Simulation summary

crystal & case & theory & result \\
\hline
bimolecular gas-phase exchange VOCl3 + AlH3 → VH(O)Cl2 + AlH2Cl & - & ωB97M-V//ωB97X-D3(BJ) & Eckart tunnelling factor κ at 100 °C for the highest TS 1; Eckart tunnelling factor κ at 200 °C for the highest TS 1; Eckart tunnelling factor κ at 300 °C for the highest TS 1; Eckart tunnelling factor κ at 400 °C for the highest TS 1 \\
the gas-phase addition WO2Cl2 + N2H4 → WO(NH2NH)(OH)Cl2 & - & ωB97M-V//ωB97X-D3(BJ) & Eckart tunnelling factor κ at 100 °C for the highest TS 5.7; Eckart tunnelling factor κ at 200 °C for the highest TS 2.8; Eckart tunnelling factor κ at 300 °C for the highest TS 2; Eckart tunnelling factor κ at 400 °C for the highest TS 1.6 \\
the gas-phase oxidative addition MoI4 + HCl → MoHClI4 & - & ωB97M-V//ωB97X-D3(BJ) & κ_Eck at 100 °C for the highest TS along the path on the singlet PES 1.3; κ_Eck at 200 °C for the highest TS along the path on the singlet PES 1.1; κ_Eck at 300 °C for the highest TS along the path on the singlet PES 1.1; κ_Eck at 400 °C for the highest TS along the path on the singlet PES 1.1 \\
gas-phase abstraction Ru(cymene)(chd) + H → Ru(cyclo[C(C(CH3)2)CHCHC(CH3)CHCH])(chd) + H2 & chd: 1,3-cyclohexadiene, cymene: p-cymene & ωB97M-V//ωB97X-D3(BJ) & Eckart tunnelling factor κ at 100 °C for the highest TS 2.7; Eckart tunnelling factor κ at 200 °C for the highest TS 1.9; Eckart tunnelling factor κ at 300 °C for the highest TS 1.5; Eckart tunnelling factor κ at 400 °C for the highest TS 1.4 \\